DFT results

* coesite (SiO2) in C2/c, temperature: 600: r2SCAN highest principal lattice thermal conductivity (LTC) at 600 K from an r2SCAN phonon BTE calculation 4.99 W/m-K, directionally averaged lattice thermal conductivity κ$_l$ at 600 K for a monoisotopic composition (Peierls–Boltzmann equation, r2SCAN) 4.24 W/m-K, four-phonon (4ph) share of scattering among the phonons responsible for heat transport at 600 K from the Peierls–Boltzmann equation in r2SCAN 26.0 %, MFP below which phonons contribute 50% of κ$_{lat}$ at 600 K (r²SCAN, BTE) 6.6 nm, r2SCAN-BTE κ$_l$ ∥ a at 600 K 4.52 W/m-K, κ$_{lat}$,b (600 K, BTE, r2SCAN) 3.42 W/m-K
* α-SrAl$_2$O$_4$, temperature: 600: r2SCAN highest principal lattice thermal conductivity (LTC) at 600 K from an r2SCAN phonon BTE calculation 1.96 W/m-K, directionally averaged lattice thermal conductivity κ$_l$ at 600 K for a monoisotopic composition (Peierls–Boltzmann equation, r2SCAN) 1.86 W/m-K, four-phonon (4ph) share of scattering among the phonons responsible for heat transport at 600 K from the Peierls–Boltzmann equation in r2SCAN 17.0 %, MFP below which phonons contribute 50% of κ$_{lat}$ at 600 K (r²SCAN, BTE) 11.5 nm, r2SCAN-BTE κ$_l$ ∥ a at 600 K 1.95 W/m-K, κ$_{lat}$,b (600 K, BTE, r2SCAN) 1.71 W/m-K